First-principles data

We ran harmonic transition-state theory on RPBE//rev-vdW-DF2 on SiH3Cl* → SiH3* + Cl* on Si-terminated tetragonal WSi2(112) with 14.5 preadsorbed Si atoms/nm² (in-plane cell area 1.24 nm²) (remark: the surface itself rearranges; the search may have missed a lower arrangement of the layer) and found that its log10 kb (s⁻¹ per site, unit coverages) at 300 °C is -4.5.
We ran harmonic transition-state theory on rev-vdW-DF2 on the decomposition of surface-bound Ni(CO)4 to surface-bound Ni(CO)3 and CO on aluminum-terminated Ni2Al3(10-11) (remark: this method missed its lab check on barriers; a bond is so stretched that an adsorbate may be little more than its pieces) and found that its log10 kb (s⁻¹ per site, unit coverages) at 300 °C is 3.8.
When the reaction C2H4* → 2 CH2* on Si-terminated PtSi(011) (axes b < a < c) precovered with 15.8 Si per nm² (1.58 nm² cell) is calculated with harmonic transition-state theory on RPBE//rev-vdW-DF2 (remark: the barrier may be too high, as the path starts above the reactants' lowest state; the surface itself rearranges; the search may have missed a lower arrangement of the layer), the log10 kb (s⁻¹ per site, unit coverages) at 300 °C is -4.8 and the log10 of the probability of reaction per surface impingement from the gas at 300 °C is -14.3.
When the reaction Si3H8* → SiH3SiHSiH3* + H* on Co/Si-terminated CoSi(100) precovered with 1.9 (EtCp) per nm² (1.56 nm² cell) is calculated with harmonic transition-state theory on optB88-vdW//rev-vdW-DF2 (remark: the same calculation in rev-vdW-DF2 missed its lab check on clean surfaces' barriers; the barrier may be too high, as the path starts above the reactants' lowest state), the log10 kb (s⁻¹ per site, unit coverages) at 300 °C is 4.9 and the log10 of the reactive sticking coefficient at 300 °C, neglecting site blocking by the layer is 0.0.